Q: What does DFT (PBEsol) give for a neutral nitrogen self-interstitial (N_i) in Ga5AlN6 [C222, orthorhombic] (periodic cell with 24 atoms)?
A: The greatest distance moved by any host atom is 0.548 angstrom.

Q: What does DFT (PBEsol) give for selenium incorporated on the phosphorus sublattice (Se_P) in a sheet of LiAlP2S6 (1 of 8 replaced) (remark: doubtful)?
A: The VBM depth below vacuum is 5.52 eV.

Q: What does r2SCAN meta-GGA give for the (010) surface of AgCoF4 [Cmmm] (3.6 Å film) (remark: not the ground state)?
A: The surface formation energy is 0.24 J/m^2.

Task: estimate the DFT (PBEsol) result for selenium incorporated on the bromine sublattice (Se_Br) in Cs2CuBrCl6 [I4/mmm, tetragonal] (1 of 4 replaced).
Answer: substitution energy -0.59 eV

Q: What does DFT (PBEsol) give for a neutral gallium-on-arsenic antisite (Ga_As) (next to 4 Ga) in In3Ga4P5As2 [Cm, monoclinic] (periodic cell with 42 atoms) (remark: doubtful: it relaxed to a cell whose proportions differ from the given one's by over 8%)?
A: The theoretical energy separation between the highest filled and lowest empty states is 0.000 eV.

Task: estimate the r2SCAN meta-GGA result for Sr2AgCu3Sb4 [C222, orthorhombic].
Answer: electronic density of states near the Fermi level (within about 0.4 eV) 0.292 states/eV per atom

Task: estimate the OFR2 result for a 2D sheet of ZrSn3Se8 [P2/m, monoclinic] (2L).
Answer: VBM depth below vacuum 6.10 eV

Task: estimate the r2SCAN meta-GGA result for Fe5NiB6 [Amm2, orthorhombic].
Answer: electronic density of states near the Fermi level (within about 0.4 eV) 0.541 states/eV per atom, spin polarization near EF -38.21 % and largest local magnetic moment (spin contribution) 1.883 μ_B

Q: What does DFT (PBEsol) give for the Ti2CoGa(110) surface [P4/mmm, tetragonal] (d_slab = 3.9 Å)?
A: The electronic density of states near the Fermi level (within about 0.2 eV) is 1.097 states/eV per atom.

Q: What does HSE06 hybrid DFT give for the YRuCo2Ga4(10-10) surface [R-3m, rhombohedral] (d_slab = 3.5 Å) (remark: doubtful)?
A: The vacuum work function is 3.92 eV.

Q: What does DFT (PBEsol) give for rhombohedral lanthanum aluminate [R-3c, rhombohedral]?
A: The unit-cell edge length a is 5.353 angstrom and the lattice parameter c is 13.05 angstrom.
Experimentally, it has a = 3.78 Å (perovskite).

Q: What does DFT (PBEsol) give for aluminum incorporated on the germanium sublattice (Al_Ge) (10-fold site) in HfTi3Ge2Si6 [C2, monoclinic] (1 of 6 replaced)?
A: The substitution energy is 0.31 eV.

Task: estimate the r2SCAN meta-GGA result for Ta2W3Mo2 [R-3m, rhombohedral].
Answer: electronic density of states near the Fermi level (within about 0.2 eV) 0.383 states/eV per atom

Task: estimate the DFT (PBEsol) result for Ba2PdSe [R-3m].
Answer: elastic constant C13 26.56 GPa, elastic constant C33 54.45 GPa, elastic constant C44 23.83 GPa, Poisson's ratio (Voigt–Reuss–Hill average) 0.283, polycrystalline longitudinal sound velocity 3.237 km s⁻¹ and transverse sound velocity vt of the polycrystalline aggregate 1.781 km s⁻¹

Q: What does DFT (PBEsol) give for a neutral titanium monovacancy (V_Ti) (15-fold site) in Ti3InO [Cmcm, orthorhombic] (30-atom supercell, elemental reference states)?
A: The formation enthalpy is 1.99 eV.

Q: What does HSEsol give for ScSbS2 [C2/c]?
A: The volume per atom is 23.0 Å³/atom.